First-principles data

| Compound | Space group | Theory | Remark | Top optical phonon [cm-1] |
|---|---|---|---|---|
| Ti8CN7 | Cmmm | GFN1-xTB (tight binding) | without LO-TO splitting | 554 |